Calculated properties

* clean Si(111) (2×2) surface with adatoms and rest atoms, etch step CH3F(g) → CH3 (on 1 Si) + F (on 1 Si) (CH3F breaking its C-F bond), simulation cell with a 1.54 nm² cross-section parallel to the surface: r²SCAN+rVV10 (remark: not checked against measurements) activation barrier (from the adsorbed state) 0.59 eV, transition-state energy (relative to the separated reactants) 0.31 eV, reverse barrier 4.24 eV, overall barrier (largest rise from any state to a later one) 0.59 eV